DFT (PBEsol) predicts that the neutral Ta vacancy (site 2 of 2) in PtTa [#51] (24-atom supercell) has an electronic DOS in a window of about ±0.4 eV centered on the Fermi energy of 0.610 states/eV per atom.
WC predicts that Ag10AlCd [C2/m] (remark: doubtful: it includes the strain energy of another functional's geometry) has an excess enthalpy over a mechanical mixture of C2/m Ag<sub>5</sub>Al and C2/m Ag<sub>5</sub>Cd of 1.183 meV per atom.
optB88-vdW gives the neutral Pd vacancy in Ga<sub>2</sub>IrLaPd [#129] (30-atom simulation cell, with respect to the elemental phases) (remark: doubtful: it includes the strain energy of another functional's geometry) a defect formation enthalpy ΔH<sub>f</sub> of 1.03 eV.
DFT (PBEsol) gives Ta substituting for Mo (site 1 of 2) in SrCaMo2O8 [I-4m2] (1 in 8) a cell spin magnetic moment of 1 Bohr magnetons and a highest spin moment of any atom of 0.190 Bohr magnetons.